crystal	space group	case	theory	remark	result	measured
TiMnAl2	P4/mmm, no. 123	-	r2SCAN	-	density of states N(E) averaged over approximately EF ± 0.4 eV 0.678 states/eV per atom; spin polarization near the Fermi level -23.38 %; max. atomic spin moment ms 3.224 Bohr magnetons	-
ZrSiC2	P63mc, no. 186	-	r2SCAN	without LO-TO splitting	highest optical phonon frequency at Γ 844 cm^-1	-
CdHg5S4Te2	P3m1, no. 156	uniaxially strained by +3% along [11-20]	r2SCAN	-	lowest optical phonon frequency at Γ (imaginary shown as negative) 13.50 cm^-1	-
germanium ditelluride (GeTe2)	Fdd2, no. 43	+3% biaxial strain in (001), no Poisson relaxation	DD-r²SCANH	-	calculated band gap 1.56 eV	GeTe2 (phase not stated): optical gap = 0.84 eV (film, annealed at 60 °C, partly crystallised, Tauc plot)
cadmium(II) sulfide (CdS)	P42/mnm, no. 136	-	r²SCAN+D4	-	calculated band gap 1.76 eV	CdS (hexagonal): band gap = 2.5 eV (direct, bulk)
Cs4BeAs2	R-3m, no. 166	-	MACE-MPA-0 (machine-learned potential)	without LO-TO splitting	highest optical phonon frequency at Γ 799 cm^-1	-
Rb2RuClBr5	I4mm, no. 107	-	PBEsol	without LO-TO splitting	highest optical phonon frequency at Γ 305 cm^-1	-
Pb4MgS4Se	R-3m, no. 166	-	r2SCAN	without LO-TO splitting	highest optical phonon frequency at Γ 278 cm^-1	-